Formula, Symmetry, System, Theory, Remark, Electronic DOS in a window of about ±0.4 eV centered on the Fermi energy [states/eV per atom]
monoclinic ordered Hf0.5Zr0.5H2, "C2/m, #12", "neutral nitrogen at an interstitial site, 24-atom cell", DFT-r2SCAN, -, 0.260
Zr2As3Se, P4mm, -, DFT-PBEsol, -, 0.247
orthorhombic tungsten molybdenum vanadium sulfide WMo2VS8, "Pmm2, #25", "neutral vanadium-on-molybdenum antisite (site 2 of 2), 24-atom cell", DFT (LDA), doubtful, 0.363
tetragonal Ni-Cu-Al-In compound NiCuAlIn, "I4/mmm, #139", -, DFT (LDA), -, 0.261
hexagonal niobium molybdenum boride NbMoB4, "P6/mmm, #191", "tantalum replacing niobium, 1 in 4", WC, -, 0.379
trigonal calcium aluminum silicide CaAl2Si2, "P-3m1, #164", -, PBE+D3, -, 0.134
cubic platinum palladium silicide PtPdSi, "F-43m, #216", "neutral vacant silicon site, 24-atom cell", DFT-r2SCAN, doubtful, 0.279
orthorhombic ordered Zr0.5Ti0.5Si, "Pmn21, #31", "vanadium replacing titanium, 1 in 8", DFT-PBE, -, 0.409